DFT results

Calculations on a Ga atom (bonded to 5 O; 3.18 Å from the defect) at interstitial H (charge -1; as H on metal; nearest metals Ga at 1.6 Å, In at 2.5 Å, In at 2.8 Å, In at 3.1 Å and Ga at 3.2 Å) in InGaZnO4 in the amorphous state with r2SCAN (remark: such values missed their lab check; a learned potential made the glass; usually not the lowest form at this charge) yield a ⁷¹Ga quadrupole coupling constant (C_Q) of -6.2 MHz and an EFG asymmetry parameter η of 0.78.